{"formula": "monoclinic La8AgAu2", "sg": "C2/m", "xc": "r²SCAN", "states at Fermi level with spin-orbit coupling [per eV per atom]": 0.87}
{"formula": "orthorhombic Ni5Ga3Sn2", "sg": "Cmcm", "xc": "r²SCAN", "colour CIELAB (L*)": 73, "colour CIELAB (a*)": 0.00, "colour CIELAB (b*)": 3, "colour CIELAB (C*)": 3}